{"formula": "tetragonal GaCo2O6", "sg": "P42/mnm, no. 136", "xc": "r2SCAN", "B0 [GPa]": 240}
{"formula": "monoclinic TiHf8ScN12", "sg": "C2/m, no. 12", "case": "(1 1 -2) surface plane", "xc": "LDA", "surface energy γ [J/m2]": 2.1}